optB88-vdW//rev-vdW-DF2 run on reaction Cu(dmap)2* + H* → Cu(dmap)* + Hdmap* on Cu(111), Hdmap: 1-dimethylamino-2-propanol, dmap: 1-dimethylamino-2-propoxide (remark: the same calculation in rev-vdW-DF2 missed its lab check; the saddle is only one stage's, and another may be higher; DFT didn't follow the whole path) finished: activation barrier from the separately adsorbed reactants = 0.77 eV
transition-state theory on optB88-vdW//r2SCAN+rVV10 run on amorphous SiO2 with 4.1 OH per nm², reaction [C2H3O2]* + MoO2Br2 → Br* + [C2H3O2]MoO2Br at a full inhibitor layer of acetic acid (bound by AcOH + OH* → C2H3O2* + H2O; 3.4 per nm²), 1.45 nm² cell, gas at 10 Pa (remark: not checked against measurements; a higher saddle may lie on the way; an unconfirmed saddle; one patch of a glass that a learned potential made; the by-product is still bonded; the slab has a lower form; with estimated vibrations) finished: log10 of the net rate per site in s⁻¹, ignoring competing reactions (250 °C) = -9.4, log10 of the net rate per site in s⁻¹, ignoring competing reactions (400 °C) = -7.5, log10 of the net rate per site in s⁻¹, ignoring competing reactions (550 °C) = -6.3
rev-vdW-DF2 run on O₃(ads) → O₂(ads) + O(ads) on Ir(111) at an O precoverage of 9.7 nm⁻², periodic surface cell of 1.03 square nanometres (remark: not checked against measurements; the layer rearranges into a higher form than its reference, and a lower one may exist; it may split as it lands; the search may have missed a lower arrangement of the layer) finished: reaction energy (each species adsorbed separately) = -1.06 eV
HSE06 hybrid DFT run on wurtzite gallium mononitride (P6₃mc), Mn_Ga-Vac_Ga associate, μ_tot(q = +1) = 4 μB, μ_tot(q = 0) = 5 μB (remark: the spin is unsure; a lower electronic state was found; from an extrapolated curve; such barriers missed their lab check, and real ones can be far lower) finished: classical capture barrier from the configuration-coordinate curves (electron capture at charge +1) = 0.71 eV, classical capture barrier from the configuration-coordinate curves (hole capture at charge 0) = 0.05 eV